First-principles data

[r2SCAN meta-GGA] HfAl2Si (I-4m2): E_form = -0.38 eV/atom
[r2SCAN meta-GGA] Th2FeIr5B2 (P4/mbm) (remark: the magnetic order is undecided): maximum local magnetic moment = 3.41 μB, volume magnetization μ0M = 0.00 T, absolute value of the spin polarization at EF = 0.00 %, energy of the lowest non-ferromagnetic order relative to the ferromagnetic state = -3 meV per magnetic atom
[HSE06 hybrid DFT] Ba2Bi2O5 (P2_1/c): theoretical min. direct gap = 3.10 eV, bandgap calculated with spin–orbit coupling (SOC) = 2.96 eV, density = 7.46 g/cc, ΔE vs. competing phases = 28 meV/atom
[r2SCAN meta-GGA] Zn13VO14 (P3): density = 5.57 g/cc, ΔE vs. competing phases = 48 meV/atom, atomisation energy per atom = 3.93 eV/atom, D(EF) = 0.04 per eV per atom
[the study of a defect (r²SCAN+rVV10, against HSE06's band edges)] MgSiP2 (Pna2_1), hydrogen interstitial defect: ΔHf of the defect at EF = E_VBM + Eg/2 in its most favorable growth limit = 1.47 eV
[r2SCAN meta-GGA] Ir3B (P63/mmc): atomic volume = 12.4 Å3/atom
[r²SCAN+rVV10] Li2ZnGe5 (I-42d): density = 4.78 g/cc, ΔE vs. competing phases = 41 meV/atom, atomisation energy per atom = 3.30 eV/atom
[r2SCAN meta-GGA] NaAg3Ge2O6 (P6_322): net magnetization = 0.00 μB per atom
[r2SCAN meta-GGA] KAlTe2 (I4/mcm): G-modulus = 13.9 GPa, Young's modulus of elasticity = 34.2 GPa
[r2SCAN meta-GGA] Al2SbO5F (Pnma): density = 5.14 g/cc, ΔE vs. competing phases = 56 meV/atom, atomisation energy per atom = 5.43 eV/atom
[an optimally tuned hybrid (PBE-based)] As4S5 (P2_1/m): optimally tuned short-range exact-exchange fraction = 24.9 %, spread of the Wannier function used for tuning = 2.10 Å²
[HSE06 hybrid DFT] Cu3Ga4PS6 (R3): theoretical bandgap energy = 2.27 eV
[the study of doping limits (r²SCAN+rVV10, against HSE06's band edges)] YAl3C3 (Pnma): n-type doping limit below the CBM = -1.42 eV
[RPBE] Ag2Hg2In (P-3m1), (0001) surface (remark: relaxed again to a volume 11% larger than its try's): sulfur adsorption energy calculated with the RPBE functional = 0.43 eV
[RPBE] Fe7Ga (I4/mmm), (001) surface: oxygen adsorption energy calculated with the RPBE functional = -0.65 eV
[r2SCAN meta-GGA] Cs2CaSiO4 (Pca2_1), (012) surface: surface energy σ = 0.51 J m⁻²
[r²SCAN+rVV10] ScVO4 (P-1): net magnetization = 0.00 μB per atom
[r2SCAN meta-GGA] RbSc2Hf5N8 (R-3m), face: (1 0 13): fractional area of the dominant set of symmetry-equivalent faces on the Wulff polyhedron = 72 %, elongation ratio of the Wulff shape = 1, degree of sphericity of the equilibrium crystal habit = 0.57, A_{1 0 13}/A_total in the Wulff construction = 28 %
[r²SCAN+rVV10] YAl3I12 (R3c): G-modulus = 9 GPa, Young's modulus of elasticity = 22 GPa
[r²SCAN+rVV10] CaNb2Se4 (Pbcm), (010) surface (remark: may be polar): surface energy σ = 1.17 J m⁻²
[r²SCAN+rVV10] BaAg2SnS4 (I222): density = 5.04 g/cc, ΔE vs. competing phases = -31 meV/atom, atomisation energy per atom = 3.97 eV/atom [experiment: density = 4.99 g/cm³ (orthorhombic, single crystal, X-ray density)]
[r2SCAN meta-GGA] HfGeSi (Cmcm): E_form = -0.52 eV/atom
[r2SCAN meta-GGA] Hf4Ti3In2PbB6N2 (P3m1): E_form = -1.01 eV/atom
[r²SCAN+rVV10] SbTe5 (P2/m), (011) surface (remark: perhaps lowered by a distortion): surface energy σ = 0.32 J m⁻²
[r2SCAN meta-GGA] Tl3Lu3WO12 (R3): density = 9.93 g/cc, ΔE vs. competing phases = 14 meV/atom, atomisation energy per atom = 5.55 eV/atom
[r²SCAN+U] Mn5Ti(PO4)6 (P1), neutral vacant manganese site, at the Mn-rich extreme: formation enthalpy = 5.56 eV
[r2SCAN meta-GGA] Co8Ge13Te11 (P1): theoretical bandgap energy = 0.50 eV
[r²SCAN+rVV10] TlPt2Se3 (P-3m1): compression modulus = 42 GPa
[DFT-LDA] Zr2SiAsSeS (P-4m2): net magnetization = 0.00 μB per atom
[derived from HSE06, and from a hydrogen-like model (on r²SCAN's band mass), and from the study of a defect (r²SCAN, against HSE06's band edges)] Ga2Ge2O7 (P-1), hydrogen interstitial defect: E_form(H⁺) at the H donor level = 2.09 eV
[r2SCAN meta-GGA] Nb4O5 (Cmmm): density = 6.76 g/cc, ΔE vs. competing phases = 32 meV/atom, atomisation energy per atom = 6.83 eV/atom, D(EF) = 0.24 per eV per atom
[r2SCAN meta-GGA] Hf5Ru6Ga2 (I4/mmm): G-modulus = 112 GPa, Young's modulus of elasticity = 284 GPa